Calculated properties

[MS0] Hf2TiGeO8 (P2/m), neutral O vacancy (next to 1 Hf and 2 Ti), 24-atom cell: net spin magnetisation per cell = 2 Bohr magnetons, largest local magnetic moment (spin contribution) = 0.607 Bohr magnetons
[optPBE-vdW] CoMnTiGe(1 1 0) (F-43m, #216), 6.1 Å film: computed band-gap energy = 0.00 eV
[MS-PBEl] InKSbH(11-20) (R3m, #160), 9.1 Å film: conduction band minimum below the vacuum level = 2.66 eV
[SevenNet-l3i5 (machine-learned potential)] Pd2CoNiGe2 (P-4m2): atomic volume = 13.9 Å3/atom
[DFT (PBEsol)] PdGeS2Se (C2/m, #12), point defect P_S (2-fold site), 1 in 12 (remark: doubtful: it includes the strain energy of another functional's geometry): substitution energy = 1.58 eV
[PET-MAD-S 1.6 (machine-learned potential)] Zn2Cu4Y3(1 1 0) (C2/m, #12), 7.8 Å film: surface energy σ = 1.27 J m-2
[DFT (r2SCAN)] Y4N2S2Se (C2/m, #12), neutral point defect V_N, 27-atom cell, from the pure elements: energy of formation = 3.80 eV
[PBE0] NiIrRa2O6 (Fm-3m, #225): computed largest energy gap near the Fermi level = 2.160 eV, computed E_LUMO − E_HOMO = 2.160 eV, largest local magnetic moment (spin contribution) = 1.769 Bohr magnetons
[DFT-LDA] Y3LaCa4Te8 (R-3m, #166), point defect Br_Te (next to 3 Ca, 1 La and 2 Y), 1 in 16 (remark: doubtful: it includes the strain energy of another functional's geometry): substitution energy = 0.23 eV
[HSE12s] Co4FeTa (F-43m, #216), point defect Nb_Ta, 1 in 4 (remark: doubtful: the cell isn't fully relaxed): DOS near EF (about ±0.4 eV) = 0.421 states/eV per atom, spin polarization P close to the Fermi level = -25.86 %, net spin magnetisation per cell = 39.16 Bohr magnetons, largest local magnetic moment (spin contribution) = 3.594 Bohr magnetons
[DFT (PBEsol)] NbHfCN (P3m1, #156), neutral point defect V_Hf (next to 6 N), 32-atom cell, from the pure elements: energy of formation = 4.03 eV
[r2SCAN+D4] MgCdZnSe3 (Cm), neutral Mg vacancy, 36-atom cell (remark: doubtful: the moment doesn't fit the electron count, so bands are partly filled on this k-mesh): net spin magnetisation per cell = 1.859 Bohr magnetons, largest local magnetic moment (spin contribution) = 0.274 Bohr magnetons
[hybrid DFT (HSE06)] MnAsS4, atomically thin sheet: E_vac − EF = 5.70 eV
[AM05] SnAgCl3 (R-3, #148): computed band-gap energy = 2.47 eV
[PET-OMat-S (machine-learned potential)] ordered W0.5Mo0.5S0.5Te1.5 (Cm, #8), point defect Sb_Te (site 1 of 3), 1 in 12 (remark: doubtful: it includes the strain energy of another functional's geometry): substitution energy = 0.91 eV
[HSE03] AlCuCo(1 0 0) (P21/m, #11), 11.5 Å film: E_vac − EF = 4.44 eV